According to RPBE on r²SCAN+rVV10 geometries, a wurtzite-phase ZnO (0001) layer between two grounded Mo-terminated MoN (0001) contacts (8 cation planes thick, NiAs-type MoN strained to fit the film, single domain) (remark: the same calculation in r2SCAN+rVV10 missed its lab check; an interface reacted; a band edge is near the Fermi level in r2SCAN+rVV10, so carriers may spill into the film; includes any change in the interface's bonding) has an electron barrier change ΔΦ<sub>n</sub> upon polarization switching (away from the electrode minus toward it) of 0.28 eV.

According to r²SCAN+rVV10, the W/o-Hf<sub>0.5</sub>Zr<sub>0.5</sub>O<sub>2</sub>/W stack in short circuit ((001)-oriented Pca2_1 film, (110)-oriented metal) (8 cation planes thick, ordered alloy, bcc W strained to fit the film, single domain, polarization counted from cubic fluorite, with Ge in place of all the outermost cations at its top interface, at the top electrode) (remark: this method missed its lab check; an interface reacted; includes any change in the interface's bonding) has an electron barrier change ΔΦ<sub>n</sub> upon polarization switching (away from the electrode minus toward it) of 1.37 eV and an effective screening length λ of 0.124 Å.

At the TASK on r²SCAN+rVV10 geometries level, the Re/o-ZrO<sub>2</sub>/Re stack in short circuit ((001)-oriented Pca2_1 film, (0001)-oriented metal) (8-cation-plane film, Re (hcp) strained to match, abrupt contacts, single-domain state, P vs. cubic fluorite) (remark: the same calculation in r2SCAN+rVV10 missed its lab check; the electrode is strained by up to 6.0%; includes any change in the interface's bonding) shows an electron barrier change ΔΦ<sub>n</sub> upon polarization switching (away from the electrode minus toward it) of -0.99 eV.

According to PBEsol on r²SCAN+rVV10 geometries, a polar Pca2_1 Hf<sub>0.5</sub>Zr<sub>0.5</sub>O<sub>2</sub>(001) slab between the Ti faces of two TiN(111) electrodes shorted together (8 cation planes thick, ordered alloy, rock-salt TiN strained to fit the film, abrupt single-domain model, polarization counted from cubic fluorite, with 1/2 O removed and 1/2 F added for each outermost cation at its top interface, at the top electrode) (remark: the same calculation in r2SCAN+rVV10 missed its lab check; includes any change in the interface's bonding) has an electron barrier change ΔΦ<sub>n</sub> upon polarization switching (away from the electrode minus toward it) of 0.12 eV.

At the PBEsol on r²SCAN+rVV10 geometries level, a shorted capacitor of tetragonal (P4mm) PbZr0.5Ti0.5O3 (001) between Cu(001) electrodes (16 cation planes thick, ending in (Zr,Ti)O2 below and PbO above, ordered alloy, fcc Cu strained to fit the film, single domain, at the bottom electrode) (remark: the same calculation in r2SCAN+rVV10 missed its lab check; an interface reacted; a band edge may be pinned at the Fermi level; includes any change in the interface's bonding) shows an electron barrier change ΔΦ<sub>n</sub> upon polarization switching (away from the electrode minus toward it) of 1.02 eV.

According to RPBE on r²SCAN+rVV10 geometries, the Ru/o-Hf<sub>0.5</sub>Zr<sub>0.5</sub>O<sub>2</sub>/Ru stack in short circuit ((111)-oriented Pca2_1 film, (0001)-oriented metal) (6 cation planes thick, ordered alloy, hcp Ru strained to fit the film, abrupt single-domain model, polarization counted from cubic fluorite, with In in place of all the outermost cations and 1/2 O removed for each outermost cation at its top interface, at the bottom electrode) (remark: the same calculation in r2SCAN+rVV10 missed its lab check; includes any change in the interface's bonding) has an electron barrier change ΔΦ<sub>n</sub> upon polarization switching (away from the electrode minus toward it) of -0.10 eV.

According to RPBE on r²SCAN+rVV10 geometries, a shorted capacitor of polar (Pca21) ZrO2 (001) between Ti-ended TiN(111) electrodes (8 cation planes thick, rock-salt TiN strained to fit the film, abrupt single-domain model, polarization counted from cubic fluorite, with 1 O added for each outermost cation at its top interface, at the bottom electrode) (remark: the same calculation in r2SCAN+rVV10 missed its lab check; includes any change in the interface's bonding) has an electron barrier change ΔΦ<sub>n</sub> upon polarization switching (away from the electrode minus toward it) of 0.32 eV.

According to TASK on r²SCAN+rVV10 geometries, a shorted capacitor of polar (Pca21) HfO2 (001) between N-ended HfN(111) electrodes (8 cation planes thick, rock-salt HfN strained to fit the film, abrupt single-domain model, polarization counted from cubic fluorite) (remark: the same calculation in r2SCAN+rVV10 missed its lab check; the electrode is strained by up to 5.8%; an electrode reconstructed; includes any change in the interface's bonding) has an electron barrier change ΔΦ<sub>n</sub> upon polarization switching (away from the electrode minus toward it) of -0.25 eV.

According to TASK on r²SCAN+rVV10 geometries, the W/o-HfO<sub>2</sub>/W stack in short circuit ((001)-oriented Pca2_1 film, (110)-oriented metal) (8 cation planes thick, bcc W strained to fit the film, abrupt single-domain model, polarization counted from cubic fluorite, with 1/2 O added for each outermost cation at its top interface, at the top electrode) (remark: the same calculation in r2SCAN+rVV10 missed its lab check; includes any change in the interface's bonding) has an electron barrier change ΔΦ<sub>n</sub> upon polarization switching (away from the electrode minus toward it) of -0.09 eV.

According to spin-polarized r²SCAN+rVV10 on geometries relaxed without spin, a polar Pca2_1 Hf<sub>0.5</sub>Zr<sub>0.5</sub>O<sub>2</sub>(001) slab between the O faces of two IrO<sub>2</sub>(100) electrodes shorted together (8 cation planes thick, ordered alloy, rutile IrO2 strained to fit the film, abrupt single-domain model, polarization counted from cubic fluorite, with 1/2 O added and 1/2 H added for each outermost cation at its top interface, at the top electrode) (remark: the same calculation in r2SCAN+rVV10 missed its lab check; sensitive to spin; includes any change in the interface's bonding) has an electron barrier change ΔΦ<sub>n</sub> upon polarization switching (away from the electrode minus toward it) of 0.06 eV.

According to PBEsol with a finer k-mesh on r²SCAN+rVV10 geometries, (0001)-oriented wurtzite-type Al<sub>0.75</sub>Y<sub>0.25</sub>N between Hf(0001) electrodes at zero bias (monodomain film with 8 cation planes, chemically ordered with the minority cation in zigzag chains, lattice mismatch taken up by straining the hcp Hf) (remark: the same calculation in r2SCAN+rVV10 missed its lab check; the electrode is strained by up to 5.0%; an interface reacted; a band edge may be pinned at the Fermi level; includes any change in the interface's bonding) has an electron barrier change ΔΦ<sub>n</sub> upon polarization switching (away from the electrode minus toward it) of -0.57 eV.

At the TASK on r²SCAN+rVV10 geometries level, a shorted capacitor of tetragonal (P4mm) PbZr0.5Ti0.5O3 (001) between Rh(001) electrodes (16 cation planes thick, ending in (Zr,Ti)O2 below and PbO above, ordered alloy, fcc Rh strained to fit the film, single domain, at the top electrode) (remark: the same calculation in r2SCAN+rVV10 missed its lab check; the electrode is strained by up to 6.0%; an interface reacted; includes any change in the interface's bonding) shows an electron barrier change ΔΦ<sub>n</sub> upon polarization switching (away from the electrode minus toward it) of -0.06 eV.

At the PBEsol on r²SCAN+rVV10 geometries level, polar o-Hf<sub>0.5</sub>Zr<sub>0.5</sub>O<sub>2</sub>(001) (space group Pca2_1) between HfN(001) electrodes in short circuit (t<sub>FE</sub> = 8 cation layers, ordered cations, B1-HfN strained to the FE lattice, abrupt monodomain model, P vs. cubic fluorite) (remark: the same calculation in r2SCAN+rVV10 missed its lab check; includes any change in the interface's bonding) shows an electron barrier change ΔΦ<sub>n</sub> upon polarization switching (away from the electrode minus toward it) of 0.93 eV.

At the PBEsol with a finer k-mesh on r²SCAN+rVV10 geometries level, (0001)-oriented wurtzite Al<sub>0.86</sub>B<sub>0.14</sub>N between short-circuited tantalum-terminated TaN(111) electrodes (film thickness 8 cation layers, ordered zigzag chains of the minor cation, B1-TaN constrained to the film's in-plane lattice, one domain) (remark: the same calculation in r2SCAN+rVV10 missed its lab check; an interface reacted; includes any change in the interface's bonding) shows an electron barrier change ΔΦ<sub>n</sub> upon polarization switching (away from the electrode minus toward it) of -0.08 eV.

According to r²SCAN+rVV10, a wurtzite-phase Al<sub>0.67</sub>Sc<sub>0.33</sub>N(0001) layer between two platinum (111) contacts held at the same potential (8 cation planes thick, ordered alloy with zigzag chains of the rarer cation, fcc Pt strained to fit the film, single domain, with In in place of all the outermost cations at its top interface, at the bottom electrode) (remark: this method missed its lab check; a band edge is near the Fermi level in r2SCAN+rVV10, so carriers may spill into the film; an interface reacted; includes any change in the interface's bonding) has an electron barrier change ΔΦ<sub>n</sub> upon polarization switching (away from the electrode minus toward it) of -0.05 eV and an effective screening length λ of -0.002 Å.

According to RPBE on r²SCAN+rVV10 geometries, a wurtzite-phase Al<sub>0.67</sub>Sc<sub>0.33</sub>N(0001) layer between two molybdenum (110) contacts held at the same potential (8 cation planes thick, ordered alloy with zigzag chains of the rarer cation, bcc Mo strained to fit the film, abrupt single-domain model, with 1/3 H added for each outermost cation at its top interface, at the bottom electrode) (remark: the same calculation in r2SCAN+rVV10 missed its lab check; includes any change in the interface's bonding) has an electron barrier change ΔΦ<sub>n</sub> upon polarization switching (away from the electrode minus toward it) of -0.31 eV.